PET-OMat-S (machine-learned potential) gives Li₃TiAl₂O₆ (C2/m) a bulk modulus B_0 of 133 GPa.
DFT-PBEsol predicts that LuLa4Sc3Si4 (C2/m) (-0.5% uniaxial strain along [001]) has a cell volume per atom of 24.6 Å³/atom.
RPBE gives ordered SnS₀.₅Te₀.₅ (P4/mmm) a cell volume per atom of 30.3 Å³/atom.
DFT-PBEsol predicts that NaLiTa₂O₆ (R3) has a total (electronic + ionic) dielectric constant of 17.1.
PET-OMat-S+D3(BJ) (machine-learned potential) gives MgGeP₂ (Pna2₁) a cell volume per atom of 21.8 Å³/atom.
MS2 gives Cu2NiO3 (P42/mmc) a N(E) within ~0.4 eV of E_F of 0.618 states/eV per atom.
SCAN gives IrPt (R-3m) a N(E) within ~0.2 eV of E_F of 1.126 states/eV per atom and a ⟨v_F⟩ of 5.517 10⁵ m/s.
DFT-PBEsol gives a sheet of GeSnSe4 a heat of formation of -0.22 eV per atom.
DFT (LDA) gives ZrWSi₄ (F222) (remark: doubtful: it includes the strain energy of another functional's geometry) a heat of formation of -0.47 eV per atom.
DFT (LDA) predicts that cubic PbTiO₃ (Pmmm initial structure) has a calculated minimum direct band gap of 1.526 eV.
PBE+U predicts that NaNiZrO₄ (Imma) has a cell length a of 6.070 angstrom, a unit-cell parameter b of 6.427 angstrom and a cell parameter along the c axis of 9.259 angstrom.
PET-OMat-S (machine-learned potential) predicts that Mn₃InO₆ (R3) (remark: not the ground state) has a lowest Γ-point phonon frequency excluding acoustic modes (imaginary reported as negative) of -341.1 cm⁻¹.